Calculated properties

Task: estimate the r²SCAN result for an O_i^{0} center in Al2NP in R3m, #160 (biaxial ε∥ = -1.5%, (0001) plane in the ordered lattice's basis, cell size 28 atoms, μi at pure-element values) (remark: doubtful: it includes the strain energy of another functional's geometry).
Answer: defect formation energy -2.36 eV

Q: What does PBE give for the (0 1 0) Mo2C surface in Pbcn, #60 (film 9.1 angstroms in thickness)?
A: The surface energy is 2.99 J/m2.